non-crystalline In-Ga-Zn oxide with In, Ga and Zn in a 2:1:1 molar ratio / r²SCAN (remark: a learned potential made the glass; sensitive to soft modes) / ionic part of the static dielectric constant 10.0
amorphous In-Ga oxide (In:Ga = 1:2) / r²SCAN (remark: a learned potential made the glass; sensitive to soft modes) / ionic part of the static dielectric constant 9.2
amorphous indium-tungsten oxide with a cation ratio of In:W = 14:1 / r²SCAN (remark: a learned potential made the glass; not checked against measurements; sensitive to soft modes) / ionic part of the static dielectric constant 14.1
amorphous InGaZnO4 / r²SCAN (remark: a learned potential made the glass; sensitive to soft modes) / ionic part of the static dielectric constant 9.5
amorphous gallium-zinc oxide with a cation ratio of Ga:Zn = 2:1 / r²SCAN (remark: a learned potential made the glass; sensitive to soft modes) / ionic part of the static dielectric constant 7.2
amorphous gallium-zinc oxide with a cation ratio of Ga:Zn = 5:1 / r²SCAN (remark: a learned potential made the glass; sensitive to soft modes) / ionic part of the static dielectric constant 7.8